First-principles data

cubic C (Fd-3m, #227), As on a lattice site next to Be on a lattice site, most stable geometry for each charge state
functional: HSE06 hybrid DFT
formation energy change ΔE_form at the VBM for defect charge +1 and a -1.5% hydrostatic change in cell volume: 475 meV
formation energy change ΔE_form at the VBM for defect charge +1 and a +1.5% hydrostatic change in cell volume: -469 meV
formation energy relative to the unstrained crystal at -2% biaxial strain in the (001) plane, most stable orientation, defect charge +1, Fermi energy at the valence band edge: 1224 meV
formation energy relative to the unstrained crystal at +2% biaxial strain in the (001) plane, most stable orientation, defect charge +1, Fermi energy at the valence band edge: -884 meV
strain-induced shift in formation energy for the lowest-energy defect orientation, uniaxial stress along [110], -1% strain, q = +1, EF = E_VBM: 185 meV
strain-induced shift in formation energy for the lowest-energy defect orientation, uniaxial stress along [110], +1% strain, q = +1, EF = E_VBM: -338 meV

zinc-blende SiC, Pt interstitial, defects of charge +2 at 1 × 10²⁰ cm⁻³, no scattering by free electrons or holes
functional: r²SCAN + T-matrix and Boltzmann transport
remark: this method missed its lab check on dopants that give free carriers; the defect's scattering is probably a little low
⟨τph-def⁻¹⟩ at 2 THz: 11 ns⁻¹
⟨τph-def⁻¹⟩ at 3 THz: 550 ns⁻¹
⟨τph-def⁻¹⟩ at 4 THz: 200 ns⁻¹
⟨τph-def⁻¹⟩ at 6 THz: 72 ns⁻¹
⟨τph-def⁻¹⟩ at 8 THz: 170 ns⁻¹
⟨τph-def⁻¹⟩ at 12 THz: 150 ns⁻¹

F diffusion along the Σ13 symmetric tilt grain boundary of bcc Mo with boundary plane (510) and tilt axis [001]
functional: r2SCAN meta-GGA
remark: this method missed its lab check
diffusion activation energy along [001], including any defect formation: 0.51 eV
diffusion activation energy along [1-50], including any defect formation: 2.97 eV
activation energy in the easiest direction minus the bulk value: -0.06 eV
lowest grain-boundary diffusion activation energy relative to bulk, including the segregation energy: -3.01 eV

layered hexagonal phase of ZnO with a calcium cation fraction of 41.7%, constrained to stay flat, zero external stress, random alloy modelled by one Zn₂₈Ca₂₀O₄₈ SQS
functional: HSE06 on r²SCAN+rVV10 geometries
remark: not checked against measurements
total energy relative to the wurtzite structure: 40.2 meV per formula unit

arsenic diffusing through bulk rhodium
functional: RPBE
remark: the same calculation in r2SCAN missed its lab check
activation enthalpy of diffusion, including any defect formation enthalpy: 2.55 eV

HfZrO₄ (Pc, #7), La at the Zr position next to a vacant O site, 1Hf+2Zr-coordinated O site (mean 2.11 Å), net spin polarization 1 μB in the -2 charge state and 0 μB in the -3 charge state
functional: r2SCAN meta-GGA
remark: one charge is never the lowest (negative U); the host also self-traps holes; such values missed their lab check
free-to-bound emission linewidth at 0 K (hole capture in charge state -3): 0.44 eV

polar orthorhombic (Pca21) Hf₀.₅Zr₀.₅O₂ with Y on 6.25% of the cation sites and H on 3.12% of the anion sites, zero external stress, random alloy modelled by one Hf₁₅Zr₁₅Y₂O₆₂H₂ SQS
functional: r²SCAN+rVV10
mass per unit volume: 8.019 g/cm3
effective polar phonon frequency: 313 cm^-1

O-deficient site (V_O) with added S close to the a-HfO₂/a-In₂O₃ interface, 2.4 angstroms inside the In₂O₃ (amorphous) from interface 1
functional: HSE06 hybrid DFT
remark: one site in one model; its depth differs with its charge
net spin moment of the cell at charge 0: 0.00 μB
shortest bond length of the S atom, to In, charge state 0: 2.460 Å
IAO charge of the S atom, charge state 0: -0.35 e

gas-phase protolysis of Si(CH₃)₃(N(CH₃)₂) by CH₃CH₂OH to Si(CH₃)₃(OCH₂CH₃) + HN(CH₃)₂
functional: ωB97X-D3(BJ)
ΔS_rxn at 298 K and 1 bar: 0.6 J/(mol K)
zero-point energy correction to the reaction enthalpy: 2.2 kJ mol⁻¹

Si/1T-SnS₂ monolayer (single adatom)
functional: DFT (PBEsol)
remark: not checked against measurements
adatom adsorption energy, E_ads = E(slab+atom) − E(slab) − E(atom): -3.462 eV

reaction Ti(N(CH3)2)3* → Ti(N(CH3)2)2* + N(CH3)2* on Si/Ti-terminated C54-TiSi2(131) (axes a < b < c)
functional: r²SCAN+rVV10//rev-vdW-DF2
remark: this method puts whole depositions too far uphill
reaction energy for separately adsorbed reactants and products: -0.09 eV

H_O in a-SnZnO (Sn:Zn = 1:1), avg. over sites
functional: HISS
remark: a learned potential made the glass; not checked against measurements; some of its traps are shallow in r2SCAN, and may ionise in a larger cell
charge-state transition level (1+/1−) under the CBM: -0.21 eV
position of the +1/-1 charge-state transition below the conduction band bottom, once each charge state has taken any downhill hop: -0.41 eV

amorphous In-Ga-Zn oxide (In:Ga:Zn = 4:2:3), O atom (bonded to 1 In, 1 Ga and 1 Zn; 3.27 Å from the defect) at an O vacancy holding one H (charge -1; as H on metal; the missing O was bonded to 1 In, 1 Ga and 2 Zn; nearest metals Ga at 1.7 Å, Zn at 1.9 Å, Zn at 1.9 Å, In at 2.6 Å and Ga at 3.2 Å)
functional: r2SCAN meta-GGA
remark: not checked against measurements; a learned potential made the glass; metals trap two of the electrons, and in HSE06 such forms are almost never as stable as charge +1; without the cell's charged background, about 0.2 eV higher per unit of positive charge; with the core hole its sign may differ
O 1s binding energy shift without final-state effects, relative to the O average in the defect-free film: -0.08 eV
O 1s binding energy shift in the initial-state approximation, relative to the same atom without the defect: -0.12 eV

fully H-terminated Si(111) surface dosed with a further 10.4 H atoms per nm², recoil ejection of H from the surface, outermost H coordinated to 1 Si of the surface, one run after a 3.809 eV kick straight out along the normal, lateral cell area 1.15 nm², 0 K
functional: r²SCAN molecular dynamics
displacement of H along the outward surface normal after 2.11 fs: 0.53 Å
displacement of H along the outward surface normal after 4.92 fs: 1.05 Å
displacement of H along the outward surface normal after 9.26 fs: 1.57 Å
displacement of H along the outward surface normal after 14.45 fs: 2.01 Å

zinc-blende CdTe, vacant Te site next to the H interstitial, q = +1
functional: r2SCAN meta-GGA
average Bader charge of 2 Cd atoms 2.2 Å from the defect center: 0.66 e
average Bader charge of 2 Cd atoms 3.9 Å from the defect center: 0.57 e
average Bader charge of 3 Te atoms 4.2 Å from the defect center: -0.60 e
average Bader charge of 3 Te atoms 4.3 Å from the defect center: -0.60 e
average Bader charge of 2 Te atoms 4.7 Å from the defect center: -0.58 e
average Bader charge of 2 Cd atoms 5.0 Å from the defect center: 0.59 e

(2×1)-reconstructed Si₀.₅Ge₀.₅(100) with each dimer atom capped by a single Cl, O atom (bonded to 2 Si of the surface; O-surface Si 1.62 to 1.63 Å) of reacted O3 (split into 2 × O (on Si) and O (on Ge and Si)), coverage 0.82 × 10¹⁴ cm⁻²
functional: PBEsol ΔSCF on r²SCAN+rVV10 geometries
remark: not checked against measurements; one random arrangement of the alloy; other products may be lower
O 1s core-level shift with respect to O bound to another O in gaseous O₃: -4.67 eV

gas-phase dissociative electron attachment e⁻ + LaCl2(NEt2) → LaCl(NEt2)⁻ (rearranged) + Cl
functional: CCSD(T)//ωB97X-D3(BJ)
remark: not checked against measurements
thermochemical threshold at 0 K: 4.25 eV

trigonal Ni₂Al₃ (P-3m1, #164), freestanding 1.2-nm-thick (11-20)-oriented thin film, 6 atomic layers thick, [1-100] transport direction, T = 300 K
functional: PBEsol on rescaled r²SCAN geometries
remark: not checked against measurements
ballistic conductance per unit width G/W: 8.83 G₀/nm
Sharvin conductance per unit cross section GSh/A: 0.570 ×10¹⁵ S/m²
ballistic G/A as a fraction of the bulk value: 0.942
bulk-normalized conductivity (CRTA, same τ as bulk): 0.625

Zr solute at the (11-23)[1-100] symmetrical tilt grain boundary in hcp Ru, area per solute atom of 0.83 nm²
functional: RPBE
remark: only its sign in r2SCAN was checked against measurements
Rice-Wang change in work of separation per solute atom, solute left in its as-cleaved position (negative if embrittling): -0.08 eV

hexagonal La2O3 (P-3m1), Hf on La's site next to N on O's site, charge +1, spin 1/2, on the O site with 6 La at a mean 2.73 Å, about C1 symmetry, nucleus: O with 4 La at 2.36 to 2.48 Å, 4.88 Å from the atom with the most spin
functional: DD-PBE0 on HSE06 geometries
remark: this charge is never the stable one
isotropic ¹⁷O HFCC: -4.68 MHz
A_dip(¹⁷O) (A∥ = A_iso + 2A_dip): -2.05 MHz
¹⁷O nuclear quadrupole coupling e²Qq/h: -0.69 MHz
∫(ρ↑ − ρ↓) dV over the atom's Voronoi cell: 0.012 electrons

O-site F dopant in amorphous InGaZnO (In/Ga/Zn = 3/1/2), O site, d(O–In) = 2.08, 2.16, 2.20, 2.28 Å in the pristine structure
functional: HSE06 (relaxed in HSE06)
remark: a learned potential made the glass; not checked against measurements; one site in one model; one of its charges may have a lower form
charge-state transition level (1+/1−) under the CBM: -0.67 eV

gas-phase dissociative ionization e⁻ + Mo(CO)5(NMe3) → Mo(CO)5 + NMe3⁺ + 2 e⁻
functional: r²SCAN-D4//ωB97X-D3(BJ)
remark: not checked against measurements
thermochemical threshold at 0 K: 8.79 eV

amorphous SiO₂ surface at a coverage of 4.1 OH per nm², C atom (in C2H6NSi; bonded to 2 H, N and Si) of the adsorbed product of the step O-SiH(NMe2)2* → O-SiH(NMeCH2)* + HNMe2 (earlier: SiH(NMe2)3 binds at O-H and loses NMe2 as HNMe2), coverage 0.69 × 10¹⁴ cm⁻²
functional: PBEsol ΔSCF on r²SCAN+rVV10 geometries
remark: not checked against measurements; one small patch, and a learned potential made the glass; the surface is metastable, as it has a lower form; the product may have lower forms
ΔBE(C 1s) vs. C bonded to 3 H and N in SiH(NMe2)3(g): -0.23 eV

Y interstitial in a-SiOCN with 11% H, q = +2, midgap Fermi level, mean over the most stable site in each supercell
functional: r²SCAN+rVV10 on r²SCAN geometries
remark: not checked against measurements; the glass is a bond-switching model
solution energy relative to bulk Y: -0.15 eV
solution energy relative to a free Y atom: -4.49 eV